Computed values

1. LaY2LuO6 (space group P3m1, #156): DFT-PBEsol bulk modulus 145 GPa
2. LiAlC2O6 (space group R-3, #148): DFT (r2SCAN) formation energy -2.14 eV/atom
3. Hf3Sb2 (space group R-3m, #166): MACE-MPA-0 (machine-learned potential) volume 24.2 Å³/atom
4. LiBaAs (space group P-6m2, #187): hybrid DFT (HSE06) theoretical band gap 1.28 eV
5. L12 Pt3In, +1.6% biaxial strain in the (111) plane: HISS lowest optical phonon at the zone centre (negative if imaginary) 101.6 cm⁻¹
6. CaCd3O4 (space group Cmmm, #65): hybrid DFT (HSE06) formation energy -1.54 eV/atom
7. Hf2VS2Se4 (space group P3m1): rVV10 volume 23.2 Å³/atom
8. cubic GaSb, +3.6% shear strain between [001] and [110]: DFT-PBEsol lowest optical phonon at the zone centre (negative if imaginary) 216.3 cm⁻¹, mean lattice thermal conductivity at 300 K 29.97 W/(m K), mean lattice thermal conductivity at 300 K with a single isotope of each element 30.73 W/(m K); vs observed: GaSb (F-43m): thermal conductivity 36 W/(m K) (1.5e+17 carriers per cm³, 300 K, p-type)
9. Al5P3NSb (space group R3m, #160): r2SCAN+SOC volume 19.9 Å³/atom
10. BaGaPO (space group P3m1, #156): PET-MAD-S 1.6 (machine-learned potential) elastic constant C44 37.53 GPa, Poisson's ratio (Hill average) 0.282, longitudinal speed of sound in a polycrystal 4.812 km/s, transverse speed of sound in a polycrystal 2.650 km/s, elastic Debye temperature 316.0 K
11. MgRuGa (space group Pmmm, #47): PBEsol+DMFT largest lasting moment of a d shell in the paramagnet 0.169 μB, largest instantaneous moment of a d shell 1.374 μB, mass enhancement of the quasiparticles 1.214
12. P3Cl (space group Cmc21): vdW-DF3-opt2 theoretical band gap 0.00 eV
13. BaCaAu2Bi2 (space group P-3m1, #164), on the lattice of BaCaAu2Sb2: WC density of states within about 0.2 eV of the Fermi level 0.148 states/eV per atom
14. RuPd2NiGe2 (space group P-4m2, #115), +1.5% uniaxial strain along [001], other dimensions held: hybrid DFT (HSE06) lowest optical phonon at the zone centre (negative if imaginary) 77.53 cm⁻¹
15. CsTlInNbTe4 (space group I222): LAK (remark: doubtful: it includes the strain energy of another functional's geometry) formation energy -0.61 eV/atom
16. VIrAl2 (space group P4/mmm, #123): r2SCAN-L volume 14.0 Å³/atom
17. half-Heusler TiIrAs, at 2 GPa: DD-r2SCANH theoretical band gap 1.58 eV
18. V2ZrS5Te (space group P3m1, #156): HSE06+D3(BJ) volume 19.1 Å³/atom
19. Au2Cu2SnBi (space group I4mm, #107): hybrid DFT (HSE06) theoretical band gap 0.00 eV
20. AlIn2GaO6 (space group P-6m2, #187): PET-OMat-S (machine-learned potential) volume 11.6 Å³/atom
21. LaRh2P2 (space group I4/mmm, #139): DFT-PBEsol formation energy -1.14 eV/atom
22. TeS2 (space group P-3m1, #164), -3% biaxial strain in the (0001) plane: PET-OMat-S+D3(BJ) (machine-learned potential) volume 22.8 Å³/atom
23. SrAl2S2Se2 (space group Cccm, #66): HSE12s transverse speed of sound in a polycrystal 2.538 km/s, elastic Debye temperature 285.5 K
24. Ca2BrF3 (space group Pn-3m, #224): DFT-PBEsol mean electron effective mass 0.52 m_e
25. B2PAs (space group Pmc21, #26), +1.2% biaxial strain in the (001) plane: DFT (r2SCAN) theoretical band gap 0.95 eV
26. CuBS2 (space group I-42d, #122), +1.5% biaxial strain in the (100) plane: DFT-PBEsol static dielectric constant 9.9
27. V2AlC MAX phase, -1% biaxial strain in the (11-20) plane: DFT (r2SCAN) (remark: without LO-TO splitting) highest zone-center phonon frequency 717 cm-1
28. Bi2O2S (space group Pnnm, #58), +1% uniaxial strain along [001], other dimensions held: hybrid DFT (HSE06) lowest optical phonon at the zone centre (negative if imaginary) -33.37 cm⁻¹
29. MnNi5 (space group Cmmm, #65): hybrid DFT (HSE06) volume 11.5 Å³/atom
30. Hf2TiFe6Sn3 (space group Immm, #71): PET-OMat-S (machine-learned potential) volume 14.5 Å³/atom
31. BeTe (space group F-43m), -1.2% biaxial strain in the (110) plane: WC volume 21.7 Å³/atom
32. Mg2SeTe (space group P3m1), -1% biaxial strain in the (0001) plane: GW (G0W0@PBEsol) theoretical band gap 3.00 eV